Computed values

At the B3PW91 level, Mg4VPAs6 (Cm) (remark: doubtful: it includes the strain energy of another functional's geometry) shows an excess enthalpy over a mechanical mixture of Cmc21 Mg$_2$PAs$_3$ and Cmc21 Mg$_2$VAs$_3$ of 1.256 meV per atom.